wurtzite AlN (P63mc), Hf on Al's site next to Si on Al's site, charge +1, spin 1/2, about C1 symmetry, nucleus: Al with 4 N at 1.86 to 1.94 Å, 2.94 Å from the atom with the most spin by PBEsol on HSE06 geometries (remark: sensitive to the k-mesh) => quadrupole coupling constant CQ(²⁷Al) 5.98 MHz, net spin within the atom's Voronoi cell 0.057 electrons
α-Al2O3 (R-3c), Ca on Al's site next to Ca on Al's site, charge -1, spin 1/2, about C1 symmetry, nucleus: Al with 6 O at 1.84 to 1.99 Å, 1.85 Å from the atom with the most spin by PBEsol on HSE06 geometries => quadrupole coupling constant CQ(²⁷Al) 2.82 MHz, net spin within the atom's Voronoi cell -0.001 electrons